Calculated properties

PBEsol gives the Sn$_{\mathrm{W}}$ defect (site 2 of 3) in TaW$_3$N$_4$ (Pmm2) (1 in 12) a density of states within about 0.4 eV of the Fermi level of 0.437 states/eV per atom. PBEsol gives the Ga$_{\mathrm{Cu}}$[0] defect in CaCu$_2$Ga$_3$ (P6/mmm) (36-atom cell) a density of states within about 0.4 eV of the Fermi level of 0.255 states/eV per atom. MS-B86bl predicts that a neutral Ag vacancy in Pd2AgZn (P4/mmm) (32-atom cell) has a density of states within about 0.4 eV of the Fermi level of 0.274 states/eV per atom. HSE12 gives the Nb$_{\mathrm{Cr}}$ defect (8-fold site) in Cr$_5$BSi$_3$ (P6$_3$/mcm) (1 in 20) a density of states within about 0.4 eV of the Fermi level of 0.180 states/eV per atom, a spin polarisation near the Fermi level of -15.58 % and a largest spin moment on one atom of 2.251 μB. PBEsol+D3(BJ) predicts that AlB2 (P6/mmm) has a density of states within about 0.4 eV of the Fermi level of 0.110 states/eV per atom. PBEsol predicts that NbIrCo$_2$ (P4/mmm) has a density of states within about 0.4 eV of the Fermi level of 0.887 states/eV per atom. r²SCAN gives the Co$_{\mathrm{Ge}}$ defect in Y$_5$Ge$_3$ (P6$_3$/mcm) (16.7% Co) a density of states within about 0.4 eV of the Fermi level of 0.631 states/eV per atom. HISS gives CaInB$_2$O$_6$ (R$\bar{3}$) a density of states within about 0.4 eV of the Fermi level of 0.330 states/eV per atom.